{"formula": "ordered In0.5Ga0.5S0.25Te0.75", "sg": "R3m, No. 160", "xc": "PBEsol", "density of states N(E) averaged over approximately E_F ± 0.2 eV [states/eV per atom]": 0.355, "Voigt–Reuss–Hill shear modulus [GPa]": 20.59, "Young's modulus E in the Hill approximation [GPa]": 54.26, "single-crystal elastic constant C11 [GPa]": 81.00, "single-crystal elastic constant C12 [GPa]": 37.68, "single-crystal elastic constant C13 [GPa]": 36.72}
{"formula": "Fe2 Nb1 Ti3", "sg": "P4/mmm, No. 123", "xc": "HSE06", "density of states N(E) averaged over approximately E_F ± 0.2 eV [states/eV per atom]": 0.364}
{"formula": "(10-10) Au1 Zn5 surface", "sg": "P-62m, No. 189", "case": "16.5 Å film", "xc": "PBEsol", "density of states N(E) averaged over approximately E_F ± 0.2 eV [states/eV per atom]": 0.214}
{"formula": "Ga3 Rh1 Sc4", "case": "(110)-oriented slab, about 9 Å thick", "xc": "r²SCAN", "density of states N(E) averaged over approximately E_F ± 0.2 eV [states/eV per atom]": 0.677}
{"formula": "(11-20) Au4 Ca1 In2 Mg1 surface", "sg": "R-3m, No. 166", "case": "4.8 Å film", "xc": "PBEsol", "remark": "doubtful", "density of states N(E) averaged over approximately E_F ± 0.2 eV [states/eV per atom]": 0.313}
{"formula": "LaZn3Al", "sg": "I4mm", "case": "(100) surface, 6.5 Å film", "xc": "r²SCAN", "density of states N(E) averaged over approximately E_F ± 0.2 eV [states/eV per atom]": 0.637}
{"formula": "(100) Mo8 Nb1 W2 surface", "sg": "C2/m, No. 12", "case": "11.2 Å film", "xc": "WC", "density of states N(E) averaged over approximately E_F ± 0.2 eV [states/eV per atom]": 0.784}
{"formula": "CaY2Ru", "sg": "P4/mmm", "xc": "HISS", "density of states N(E) averaged over approximately E_F ± 0.2 eV [states/eV per atom]": 0.453}
{"formula": "Nb3 Te2", "sg": "I4/mmm, No. 139", "xc": "r2SCAN+D3(BJ)", "density of states N(E) averaged over approximately E_F ± 0.2 eV [states/eV per atom]": 0.468}
{"formula": "(010) Ge3 Ti2 Zn1 surface", "sg": "Amm2, No. 38", "case": "7.3 Å film", "xc": "PBEsol", "remark": "doubtful: the cells may differ in a second way, such as a distortion that only some of them made, so their differences needn't come from the stated change", "density of states N(E) averaged over approximately E_F ± 0.2 eV [states/eV per atom]": 0.768}
{"formula": "(010) N6 Y1 Zr5 surface", "sg": "C2/m, No. 12", "case": "9.7 Å film", "xc": "HSE06", "density of states N(E) averaged over approximately E_F ± 0.2 eV [states/eV per atom]": 0.272}
{"formula": "(100) Ag2 La1 Pd5 surface", "sg": "I4/mmm, No. 139", "case": "6.2 Å film", "xc": "HSE06", "density of states N(E) averaged over approximately E_F ± 0.2 eV [states/eV per atom]": 0.207}
{"formula": "Mg5Cu", "sg": "P-62m", "case": "(10-10) surface, 18.4 Å film", "xc": "r²SCAN", "density of states N(E) averaged over approximately E_F ± 0.2 eV [states/eV per atom]": 0.348}
{"formula": "(110) Co1 Mg1 Ru1 Si1 surface", "sg": "F-43m, No. 216", "case": "12.3 Å film", "xc": "HSE06", "density of states N(E) averaged over approximately E_F ± 0.2 eV [states/eV per atom]": 0.334}
{"formula": "Pd2 Sn1 Y1", "case": "(110)-oriented slab, about 7 Å thick, with Ni for the outermost Pd", "xc": "LDA", "density of states N(E) averaged over approximately E_F ± 0.2 eV [states/eV per atom]": 0.521}
{"formula": "(010) Ni1 P1 Ta1 surface", "sg": "Pnma, No. 62", "case": "3.6 Å film", "xc": "r²SCAN", "density of states N(E) averaged over approximately E_F ± 0.2 eV [states/eV per atom]": 0.462}